Calculated properties

1. InAlP2 (P-4m2) with Se on 1.56% of the P sites (3.4×10²⁰ cm⁻³), ordered alloy, periodic array of neutral dopants, at the undoped r2SCAN lattice, site symmetry mm2: r²SCAN (remark: not checked against measurements) mean nearest-neighbor distance of Se 2.625 Å, shortest nearest-neighbor distance of Se 2.528 Å, longest nearest-neighbor distance of Se 2.723 Å, displacement of Se from the lattice site 0.01 Å, mean nearest-neighbor distance of the replaced atom in the undoped host 2.463 Å
2. selenium-doped 4H-SiC (P6_3mc) with [Se_Si] = 7.6×10²⁰ cm⁻³ (1.56% of that sublattice), periodic array of neutral dopants, site beside 4 C (quasi-cubic), at the undoped r2SCAN lattice, site symmetry 3m: r²SCAN (remark: not checked against measurements; another form is close in energy, and other methods may prefer it) mean nearest-neighbor distance of Se 2.098 Å, shortest nearest-neighbor distance of Se 2.046 Å, longest nearest-neighbor distance of Se 2.115 Å, displacement of Se from the lattice site 0.01 Å, mean nearest-neighbor distance of the replaced atom in the undoped host 1.885 Å, mean linear lattice strain if the cell were freed 0.234 %